Simulation summary

DFT-r2SCAN gives MoTaN<sub>2</sub> (space group Pnma, No. 62) a net magnetization of 0.00 μ_B/atom.
r2SCAN+rVV10 gives TcTl<sub>7</sub>P<sub>8</sub>O<sub>16</sub>F<sub>16</sub> (space group C2/m, No. 12) (remark: the magnetic order is undecided) a net magnetization of 0.08 μ_B/atom.
DFT-r2SCAN predicts that Ga<sub>2</sub>Ge<sub>2</sub>O<sub>7</sub> (space group C2/c, No. 15) has a net magnetization of 0.00 μ_B/atom.
r2SCAN+rVV10 predicts that Zr<sub>4</sub>HfSc<sub>7</sub>Ca<sub>4</sub>AsS<sub>23</sub> (space group P1, No. 1) has a net magnetization of 0.00 μ_B/atom.
DFT-r2SCAN predicts that WCu<sub>3</sub>AsSe<sub>3</sub> (space group R3m, No. 160) has a net magnetization of 0.00 μ_B/atom.
DFT-r2SCAN gives Ru<sub>4</sub>YLaSi<sub>4</sub> (space group P4mm, No. 99) a net magnetization of 0.00 μ_B/atom.
HSE06+D3 predicts that AlPSeS<sub>3</sub> (space group P-4, No. 81) has a net magnetization of 0.00 μ_B/atom.
DFT-r2SCAN gives NbLa<sub>3</sub>O<sub>7</sub> (space group Cmcm, No. 63) a net magnetization of 0.00 μ_B/atom.
DFT-r2SCAN gives Nd2NiGe3 (space group Imm2) (remark: 4f moments left out) a net magnetization of 0.00 μ_B/atom.
HSEsol predicts that pyrite-type CdS2 (space group Pa-3) has a net magnetization of 0.00 μ_B/atom.
DFT-HSE06 predicts that Cs3Bi2Cu3O6 (space group R-3m) has a net magnetization of 0.00 μ_B/atom.
DFT-r2SCAN predicts that Tb<sub>3</sub>H<sub>5</sub>Se<sub>2</sub> (space group P6<sub>3</sub>/mmc, No. 194) (remark: 4f moments left out) has a net magnetization of 0.00 μ_B/atom.
r2SCANh gives InBe<sub>8</sub>Mg<sub>7</sub>S<sub>16</sub> (space group P1, No. 1) a net magnetization of 0.00 μ_B/atom.
r2SCAN+rVV10 predicts that thallium indium selenide (space group C2/c, No. 15) has a net magnetization of 0.00 μ_B/atom.
r2SCAN+D4 gives Mo<sub>2</sub>CrNi<sub>3</sub>O<sub>12</sub> (space group P-1, No. 2) a net magnetization of 0.00 μ_B/atom.
DFT-r2SCAN predicts that GaInTe<sub>2</sub> (space group R3m, No. 160) has a net magnetization of 0.00 μ_B/atom.
DFT-r2SCAN gives Ga<sub>7</sub>Be<sub>3</sub>Ir<sub>10</sub> (space group P4mm, No. 99) a net magnetization of 0.00 μ_B/atom.
r2SCAN+rVV10 predicts that Pd<sub>2</sub>Na<sub>2</sub>Sb (space group Cmce, No. 64) has a net magnetization of 0.00 μ_B/atom.
r2SCAN+D4 gives Sc<sub>2</sub>SeSCl<sub>2</sub> (space group P2/c, No. 13) a net magnetization of 0.00 μ_B/atom.
DFT-r2SCAN gives Sr3Nb6F20 (space group P-3m1) a net magnetization of 0.00 μ_B/atom.
DFT-r2SCAN gives MoCuN<sub>2</sub> (space group P-6m2, No. 187) a net magnetization of 0.17 μ_B/atom.
r2SCAN+rVV10 gives ZnTeO4 (space group Pbcn) a net magnetization of 0.00 μ_B/atom.
DFT-r2SCAN predicts that AuPtBaCs (space group Pmmn, No. 59) has a net magnetization of 0.00 μ_B/atom.
DFT (LDA) gives TlLa<sub>3</sub> (space group Pm-3n, No. 223) a net magnetization of 0.00 μ_B/atom.
DFT-r2SCAN predicts that BeZn<sub>6</sub>HgTe<sub>8</sub> (space group P-42m, No. 111) has a net magnetization of 0.00 μ_B/atom.
DFT-r2SCAN gives Al<sub>15</sub>Ni<sub>8</sub>SiO<sub>32</sub> (space group Cmm2, No. 35) (remark: the magnetic order is undecided) a net magnetization of 0.12 μ_B/atom.
DFT-r2SCAN predicts that Mo<sub>2</sub>AlCuO<sub>8</sub> (space group P-1, No. 2) has a net magnetization of 0.00 μ_B/atom.
DFT-r2SCAN gives Al<sub>13</sub>Pd<sub>7</sub> (space group P3m1, No. 156) a net magnetization of 0.00 μ_B/atom.
DFT-PBEsol gives ScCoAl (space group Pnma) a net magnetization of 0.00 μ_B/atom.
DFT-r2SCAN gives Nb<sub>3</sub>TaC<sub>4</sub> (space group Cmmm, No. 65) a net magnetization of 0.00 μ_B/atom.
DFT-r2SCAN gives Hf<sub>2</sub>Zn<sub>8</sub>Mg<sub>27</sub>Li<sub>2</sub>O<sub>40</sub> (space group P1, No. 1) a net magnetization of 0.00 μ_B/atom.
r2SCAN+rVV10 predicts that Ti<sub>2</sub>CsOTe<sub>2</sub> (space group P4/mmm, No. 123) has a net magnetization of 0.00 μ_B/atom.